DFT results

When the reaction Ir(C2H4)2(Cp)* + H* → Ir(C2H4)2* + CpH* on Ir(100) is calculated with harmonic transition-state theory on r2SCAN+rVV10//rev-vdW-DF2 (remark: the same calculation in rev-vdW-DF2 missed its lab check on barriers; only an estimate, as no saddle converged), the base-10 logarithm of the per-site forward rate constant in s⁻¹ at 200 °C and unit coverages is 8.1, the base-10 logarithm of the per-site forward rate constant in s⁻¹ at 300 °C and unit coverages is 8.8 and the base-10 logarithm of the per-site forward rate constant in s⁻¹ at 400 °C and unit coverages is 9.3.